{"formula": "ScZr4NbSi4", "sg": "P4/m", "xc": "rev-vdW-DF2", "density of states within about 0.2 eV of the Fermi energy [states/eV per atom]": 0.759}
{"formula": "antiperovskite Mg3NBi", "case": "under 20 GPa", "xc": "r2SCAN", "average volume per atom [Å^3/atom]": 14.2}
{"formula": "Sc2HfTe4", "sg": "Cmmm", "case": "biaxial ε∥ = +2%, (001) plane", "xc": "SevenNet-0 (machine-learned potential)", "remark": "without LO-TO splitting", "ω_max(Γ) [cm^-1]": 176}
{"formula": "cubic double perovskite Sr2AlNbO6", "xc": "LDA", "⟨ε∞⟩": 4.642, "isotropically averaged refractive index n(λ → ∞)": 2.155, "extraordinary minus ordinary refractive index": 0.000}
{"formula": "Be2STe", "sg": "I-42d", "xc": "GAM", "direction-averaged hole mass mh (harmonic mean) [m0]": 0.588, "polycrystalline shear modulus in the Voigt-Reuss-Hill approximation [GPa]": 49.41, "modulus of elasticity (Hill average) [GPa]": 118.7, "second-order elastic constant C11 [GPa]": 114.7, "second-order elastic constant C12 [GPa]": 40.24}
{"formula": "V5Cr3", "sg": "R32", "xc": "PBEsol", "density of states within about 0.4 eV of the Fermi energy [states/eV per atom]": 1.196, "polycrystalline shear modulus in the Voigt-Reuss-Hill approximation [GPa]": 47.62, "modulus of elasticity (Hill average) [GPa]": 133.3, "frequency of the highest optical mode at Γ in the computed cell [cm^-1]": 317.9, "ΔE_mix vs. Pm-3n Cr and Pm-3n V [meV/atom]": -3.612, "polycrystalline Poisson's ratio ν (Hill average)": 0.400}
{"formula": "RhAg", "sg": "P-3m1", "case": "cell parameters taken from RhPd", "xc": "LDA", "density of states within about 0.2 eV of the Fermi energy [states/eV per atom]": 1.012, "avg. Fermi velocity vF [10⁵ m/s]": 3.610}
{"formula": "MgMoRuIr", "sg": "F-43m", "case": "on the lattice of MgTaRuIr", "xc": "PBEsol", "lowest optical-branch frequency at the BZ center (negative for an imaginary mode) [cm^-1]": 121.5}
{"formula": "Al2B4N3P3", "sg": "C222", "xc": "HSE06", "computed smallest valence-to-conduction band gap at the same k-point [eV]": 1.378}
{"formula": "ordered ZnS0.6Te0.4", "sg": "I-4m2", "xc": "revTPSS", "remark": "doubtful: it includes the strain energy of another functional's geometry", "heat of formation [eV/atom]": -0.54}
{"formula": "BaRuFeO6", "sg": "P312", "xc": "LDA", "remark": "doubtful", "density of states within about 0.2 eV of the Fermi energy [states/eV per atom]": 0.487, "spin polarization near EF [%]": -2.86, "largest on-site spin moment [Bohr magnetons]": 1.518}
{"formula": "BaCdOSe", "sg": "P63mc", "case": "biaxial ε∥ = -0.75%, (0001) plane", "xc": "r2SCAN", "lowest optical-branch frequency at the BZ center (negative for an imaginary mode) [cm^-1]": 42.02, "⟨ε∞⟩": 4.925, "isotropically averaged refractive index n(λ → ∞)": 2.219, "extraordinary minus ordinary refractive index": -0.211}
{"formula": "PbO2", "sg": "C2/m", "xc": "PBEsol", "computed energy band gap [eV]": 0.00, "experiment": "PbO2 (β, P42/mnm): optical gap 1.7 eV"}
{"formula": "VIrO4", "sg": "Cmmm", "xc": "CHGNet 0.3.0 (machine-learned potential)", "remark": "without LO-TO splitting", "ω_max(Γ) [cm^-1]": 596}
{"formula": "BaZnGe3", "sg": "I4mm", "xc": "HSE06", "computed energy band gap [eV]": 0.00}
{"formula": "Ag2HgGeTe4", "sg": "I-4", "case": "biaxial ε∥ = +0.75%, (001) plane", "xc": "r2SCAN", "εzz (z normal to the (001) plane) [%]": -1.066}
{"formula": "Ag2SnF6", "sg": "P-31m", "xc": "r2SCAN", "lowest optical-branch frequency at the BZ center (negative for an imaginary mode) [cm^-1]": 13.09, "⟨ε∞⟩": 2.641, "isotropically averaged refractive index n(λ → ∞)": 1.625}
{"formula": "Ca3PbS4", "sg": "P4/mmm", "case": "under 6 GPa", "xc": "r2SCAN", "unit cell dimension a [Å]": 3.975, "c [Å]": 11.24, "ρ_calc [g/cm³]": 4.261, "mean nearest-neighbour (NN) spacing [Å]": 2.774, "min. Pb–1NN distance [Å]": 2.811, "longest Pb–neighbour distance in the first coordination sphere [Å]": 2.880}
{"formula": "BaPdIn2", "sg": "Cmcm", "xc": "r2SCAN", "heat of formation [eV/atom]": -0.65}
{"formula": "Ni2CuAl3", "sg": "P-3m1", "xc": "r2SCAN", "density of states within about 0.2 eV of the Fermi energy [states/eV per atom]": 0.247, "polycrystalline shear modulus in the Voigt-Reuss-Hill approximation [GPa]": 82.34, "modulus of elasticity (Hill average) [GPa]": 211.7, "second-order elastic constant C11 [GPa]": 306.1, "second-order elastic constant C12 [GPa]": 113.3, "second-order elastic constant C13 [GPa]": 77.13}
{"formula": "TiMoPtAl3", "sg": "Amm2", "xc": "OFR2", "average volume per atom [Å^3/atom]": 14.9}
{"formula": "TiAgCuSn", "sg": "F-43m", "xc": "optB88-vdW", "lowest optical-branch frequency at the BZ center (negative for an imaginary mode) [cm^-1]": 118.8}
{"formula": "BaSrAg2P2", "sg": "P-3m1", "case": "-1.2% biaxial strain in the (0001) plane", "xc": "PET-MAD-S 1.6 (machine-learned potential)", "average volume per atom [Å^3/atom]": 24.3}
{"formula": "ordered CdSe0.5Te0.5", "sg": "P-4m2", "case": "-2.25% strain along [001], no Poisson relaxation", "xc": "LMBJ", "computed energy band gap [eV]": 1.69}